First-principles data

| Formula | Symmetry | System | Method | Remark | Result |
|---|---|---|---|---|---|
| C₅H₁₂Cl₂N₄OZn | P1̄ | at 6 GPa | HSE06+D3(BJ) | - | theoretical min. direct gap 5.633 eV |
| YbCo₂Ga₂ | I4/mmm | -3% biaxial strain in the (001) plane | r2SCAN | - | energy relative to the unstrained structure 10.35 meV atom⁻¹ |
| Ca₅B₃O₉F | Cm | +2.25% shear strain between [100] and [010] | r2SCAN | doubtful | hole effective mass (harmonic mean over directions) 3.121 m0 |
| LaHBrI | P-3m1 | on the lattice of YHBrI | r2SCAN+D3(BJ) | - | average nearest-neighbour interatomic distance 2.674 Å; average La-site bond length (3 nearest neighbors) 2.255 Å |
| Mg₂AuInS₄ | Pmm2 | - | PET-OMAD-S (machine-learned potential) | - | ΔE relative to the I4̄2m configuration 39.00 meV atom⁻¹ |
| Ba₂UCuO₆ | Fm3̄m | - | PBEsol | - | crystallographic density Dx 7.784 g/cc; average nearest-neighbour interatomic distance 2.242 Å; unit-cell edge length a 8.309 Å; average Cu-site bond length (6 nearest neighbors) 2.089 Å |
| zinc-blende GaSb | - | -0.8% biaxial strain in the (001) plane | PET-OMAD-S (machine-learned potential) | - | lowest optical phonon frequency at Γ (imaginary shown as negative) 216.2 cm^-1 |
| BaSrScBiO₆ | R3 | - | HSE06 | - | theoretical min. direct gap 3.759 eV |
| YS₂ | P2₁/c | - | PET-OMat-S (machine-learned potential) | - | lowest optical phonon frequency at Γ (imaginary shown as negative) 81.08 cm^-1 |
| Co₂Pd₃Fe | Pmm2 | -1% uniaxial strain along [001] | PBEsol | - | unit-cell edge length a 2.656 Å; b-axis length 3.619 Å; c lattice constant 8.045 Å; crystallographic density Dx 10.58 g/cc; average nearest-neighbour interatomic distance 2.535 Å; min. Co–1NN distance 2.494 Å |
| CoNi2Cu3Al6 | Pm | - | PET-OMat-S (machine-learned potential) | - | formation energy -0.4 eV per atom |
| Au2O | Imma | - | r2SCAN | - | crystallographic density Dx 12.98 g/cc |
| PbGe₃O₈ | C2/m | - | r2SCAN | - | me* 0.19 m0 |
| B8N2AsP3Sb2 | C2 | - | GW (G0W0 from HSE06) | - | strong-absorption onset (α = 10 μm⁻¹) 3.490 eV; R(589 nm) 28.09 %; refractive index n (λ = 589 nm) 3.255; extinction coefficient at 589 nm 0.000; refractive index n (λ = 193 nm) 3.035; extinction coefficient at 193 nm 2.883 |
| Cd₇Se₅Te₂ | R3m | - | r2SCAN | - | hole effective mass (harmonic mean over directions) 0.320 m0 |
| TiAg₂Al | P4/mmm | - | PBEsol | - | lowest optical phonon frequency at Γ (imaginary shown as negative) 90.76 cm^-1 |